Task: estimate the PBEsol result for FeZn3O4 in #38 (UUD spin structure) (remark: doubtful).
Answer: total energy with respect to the ferromagnetically initialised state 2.223 meV per Fe atom

Q: What does HSEsol give for Pd5Mg in #189?
A: The atomic volume is 14.7 Å3/atom.

Task: estimate the MACE-MPA-0 (machine-learned potential) result for Mn4CdGaC2 in #187.
Answer: bulk modulus B0 104 GPa

Task: estimate the SevenNet-l3i5 (machine-learned potential) result for Cs2WBr4I2 in #139.
Answer: VRH shear modulus G 3.29 GPa, Young's modulus (Voigt–Reuss–Hill average) 8.70 GPa, stiffness matrix element C11 12.84 GPa, stiffness matrix element C12 5.24 GPa, stiffness matrix element C13 6.67 GPa and stiffness matrix element C33 10.72 GPa

Task: estimate the vdW-DF-C09 result for LaCuTiO4 in P4/nmm (at 9 GPa).
Answer: calculated E_gap 1.31 eV

Task: estimate the r2SCAN result for GaAlBSb3 in #8 (remark: doubtful: the result may have an error that comes from the set-up or the analysis).
Answer: mean first-shell distance ⟨R⟩ for the Sb site 2.455 Å

Q: What does r2SCAN give for BaPbTe2 in #123?
A: The E_f is -1.26 eV per atom.

Q: What does r2SCAN give for LiP3O8 in #12?
A: The hole effective mass (harmonic mean over directions) is 1.733 m₀.

Q: What does HSE06 give for trirutile-type MgTa2O6 (under uniaxial strain of -1.5% in the [110] direction)?
A: The lattice parameter along the a axis is 4.686 Å, the lattice constant c is 9.231 Å, the density is 7.902 g/cc, the average nearest-neighbor distance ⟨dNN⟩ is 1.984 Å, the min. Ta–1NN distance is 1.965 Å and the maximum first-shell Ta–neighbour separation r_max is 1.990 Å.
In experiments on unstrained MgTa2O6 (trirutile, P42/mnm), a = 4.713, c = 9.187 Å.

Q: What does PBEsol give for NbMo5 in P-3m1?
A: The stiffness matrix element C33 is 396.7 GPa, the stiffness matrix element C44 is 140.2 GPa, the νH is 0.303, the polycrystalline longitudinal sound velocity is 6.480 km s⁻¹, the S-wave velocity of the polycrystalline material is 3.447 km s⁻¹ and the θD from elastic constants is 458.6 K.

Task: estimate the r2SCAN result for B4AlP3As2 in Imm2.
Answer: E_f -0.27 eV per atom

Q: What does PBEsol give for Fe3Co in #71?
A: The total magnetic moment per atom is 2.33 μB per atom.
Experiment gives Fe3Co (phase not stated) a saturation moment per atom of 2.5 μB (approximate peak value of Fe-Co alloys near this composition).

Task: estimate the mBEEF result for BeMg2Te2Se in #8.
Answer: average electron effective mass 0.28 m₀

Task: estimate the PBEsol result for CdSr2O3 in C2/m.
Answer: bulk modulus B0 105 GPa

Q: What does PBEsol give for Sr2Ni2As2N in #12 (under uniaxial strain of -1% in the [001] direction)?
A: The calculated E_gap is 0.00 eV.

Task: estimate the LDA result for Tl2TeO4 in #139.
Answer: hole effective mass (harmonic mean over directions) 0.757 m₀

Q: What does revPBE0 give for CsPbBr3 in #63 (under uniaxial strain of -2% in the [100] direction)?
A: The calculated E_gap is 4.53 eV.

Task: estimate the HSE06 result for CrMo2C2 in R-3m (on the lattice of VMo2C2).
Answer: DOS within ~0.2 eV of EF 0.342 states/eV per atom, spin polarization near the Fermi level -8.75 % and highest spin moment of any atom 2.330 μB

Task: estimate the WC result for CsPbI3 in #63 (+1.6% isotropic strain within the (001) plane).
Answer: energy difference ΔE with respect to the unstrained lattice 0.959 meV per atom and mean in-plane stress (negative in compression) 0.323 GPa

Task: estimate the MACE-MPA-0+D3(BJ) (machine-learned potential) result for CdClI in Cm (Cm order with 50% unlike pairs).
Answer: energy relative to the C2/m ordering 32.65 meV per atom

Task: estimate the r2SCAN result for Zr4O4TeS3 in I4mm.
Answer: strong-absorption onset (α = 10 μm⁻¹) 2.392 eV, reflectance (589 nm) 29.94 %, refractive index at a wavelength of 589 nm 3.414, absorption index k at 589 nm 0.091, refractive index at a wavelength of 193 nm 2.084 and absorption index k at 193 nm 1.763

Q: What does HSE06 give for V3Ga3Al2 in #47?
A: The atomic volume is 14.1 Å3/atom.

Task: estimate the AM05 result for Ru6BSi2 in #189 (remark: doubtful: it includes the strain energy of another functional's geometry).
Answer: E_f -0.30 eV per atom

Q: What does r2SCAN give for Ni4Rh5Cu in #123?
A: The E_f is 0.08 eV per atom.